Calculated properties

Within hybrid DFT (HSE06), substitutional Sb on the Si site at the type-B NiSi$_{2}$/Si(111) interface (incorporated dose: 1.95x10^14 at/cm2) (remark: a nearly equal site gives another shift; a lone dopant may differ; an idealized interface; the same calculation in r2SCAN failed its lab check) is found to have a shift of the electron barrier (doped less clean) of -0.36 eV. Pnma CaSnO3(001) on Pnma YScO3(001) was studied in r2SCAN+rVV10 with HSE06 band edges, where its valence offset (film less substrate) equals -0.69 eV and its conduction offset (film less substrate) equals -2.79 eV. Within r2SCAN+rVV10 with dielectric-dependent hybrid r2SCAN band edges, the tetragonal copper gallium diselenide (110)/tetragonal Si$_{3}$Ge(112) [diamond structure (110)] heterojunction (remark: not checked against measurements) is found to have a valence offset (film less substrate) of -0.51 eV and a conduction offset (film less substrate) of 0.01 eV. a cubic nickel(111) contact to trigonal hafnium disulfide (0001) was studied in r2SCAN+rVV10 with HSE06 band edges (remark: this method failed a lab check: a barrier's change between two metals on one substrate), where its electron barrier equals 0.26 eV and its hole barrier equals 1.59 eV.